Simulation summary

Task: estimate the r2SCAN on HSE06 geometries result for a Bi–Au defect pair (Bi_Si–Au_Si) in diamond cubic silicon (charge +1, spin 3/2, about C3v symmetry, nucleus: Au with 3 Si at 2.41 Å and 1 Bi at 2.75 Å, part of the defect and with the most spin) (remark: transition-metal guests' couplings missed their lab check; the ground state is unsure; the orbital term is left out, and may be large).
Answer: isotropic ¹⁹⁷Au hyperfine coupling a 9.18 MHz and axial ¹⁹⁷Au hyperfine coupling b (A∥ = a + 2b) -4.36 MHz